According to r2SCAN, Zn<sub>In</sub> (site 1 of 5) in monoclinic ordered InP<sub>0.2</sub>As<sub>0.8</sub> in Cm (x_Zn = 20%) has a unit-cell edge length a of 14.00 Å, a length of lattice vector b of 4.195 Å, a lattice parameter c of 10.37 Å, a doped-site bond distance d<sub>avg</sub>, averaged over the 4 nearest neighbours of 2.440 Å and an atomic volume change ΔΩ/Ω<sub>0</sub> of -5.131 %.
At the PBE+D3(BJ) level, Cl substituting for Se (next to 3 Mo) in WMoS2Se2 in P3m1 (1 in 8) shows a unit-cell edge length a of 3.204 Å, a lattice parameter c of 12.39 Å, a doped-site bond distance d<sub>avg</sub>, averaged over the 3 nearest neighbours of 2.510 Å and an atomic volume change ΔΩ/Ω<sub>0</sub> of -0.741 %.
According to PBEsol, rhombohedral Pt<sub>3</sub>CuAl<sub>4</sub> in R3 has a unit-cell edge length a of 6.845 Å and a lattice parameter c of 8.387 Å.
According to PBEsol, Si substituting for Ga in InGaZnO4 in R3m (1 in 4) has a unit-cell edge length a of 3.320 Å, a lattice parameter c of 25.66 Å, a doped-site bond distance d<sub>avg</sub>, averaged over the 5 nearest neighbours of 1.767 Å and an atomic volume change ΔΩ/Ω<sub>0</sub> of -0.349 %.
At the r2SCAN level, F substituting for O in RhO2 in P42/mnm (6.25% F) shows a unit-cell edge length a of 4.506 Å, a lattice parameter c of 3.100 Å, a doped-site bond distance d<sub>avg</sub>, averaged over the 3 nearest neighbours of 2.066 Å and an atomic volume change ΔΩ/Ω<sub>0</sub> of 1.057 %.
According to PBE, tetragonal Zr<sub>2</sub>CN in P4/mmm has a unit-cell edge length a of 3.292 Å and a lattice parameter c of 4.648 Å.
According to PBEsol, Bi<sub>Se</sub> (site 1 of 3) in monoclinic ordered CdS<sub>0.25</sub>Se<sub>0.75</sub> in Cm (1 out of 12) has a unit-cell edge length a of 15.94 Å, a length of lattice vector b of 4.257 Å, a lattice parameter c of 7.372 Å, a doped-site bond distance d<sub>avg</sub>, averaged over the 4 nearest neighbours of 2.812 Å and an atomic volume change ΔΩ/Ω<sub>0</sub> of 1.637 %.
According to PBE, trigonal HfZrCrN<sub>3</sub> in P3m1 has a unit-cell edge length a of 3.179 Å and a lattice parameter c of 7.445 Å.
Experiment gives ZnSe (F-43m) a = 5.667 Å (cubic) and a density of 5.27 g/cm³ (300 K). At the PBEsol level, zinc blende ZnSe in F-43m shows a unit-cell edge length a of 5.631 Å, a theoretical density of 5.371 g/cm^3, an average nearest-neighbor distance of 2.438 Å and a shortest nearest-neighbor distance of 2.438 Å.
Experimentally, SrMg2 (P63/mmc) has a = 6.439, c = 10.494 Å (MgZn2 type (C14)). At the PBEsol level, SrMg<sub>2</sub> Laves phase shows a unit-cell edge length a of 6.416 Å, a lattice parameter c of 10.25 Å, a theoretical density of 2.477 g/cm^3, an average nearest-neighbor distance of 3.336 Å and an average distance between Sr and its 16 nearest neighbours of 3.775 Å.
According to PBEsol, Mn<sub>Ru</sub> in tetragonal RuFe<sub>2</sub>Pt in P4/mmm (1 out of 8) has a unit-cell edge length a of 3.808 Å, a lattice parameter c of 3.503 Å, a doped-site bond distance d<sub>avg</sub>, averaged over the 12 nearest neighbours of 2.624 Å and an atomic volume change ΔΩ/Ω<sub>0</sub> of -0.386 %.
At the r2SCAN level, Nb<sub>Ti</sub> in tetragonal TiTaRu<sub>2</sub> in P4/mmm (1 out of 8) shows a unit-cell edge length a of 3.099 Å, a lattice parameter c of 6.319 Å, a doped-site bond distance d<sub>avg</sub>, averaged over the 8 nearest neighbours of 2.690 Å and an atomic volume change ΔΩ/Ω<sub>0</sub> of 0.575 %.